When LaMnSi (P4/nmm) (spins alternating (001) planes) is calculated with DFT-PBEsol, the magnetic moment is 0.0 μ_B/atom. As measured, LaMnSi (PbFCl type, P4/nmm) has a saturation moment per atom of 0.08 μB.
We ran DFT-PBEsol on Na2Mn3VO8 (R-3m) and found that its magnetic moment is 0.7 μ_B/atom.
We ran DFT-PBEsol on S$_5$Se$_3$VW$_3$ (P3m1) (+3% (0001) biaxial strain, out-of-plane dimension fixed) and found that its magnetic moment is 0.1 μ_B/atom.
When MoS$_2$Se$_2$V (P-6m2) is calculated with PBE+D3(BJ), the magnetic moment is 0.1 μ_B/atom.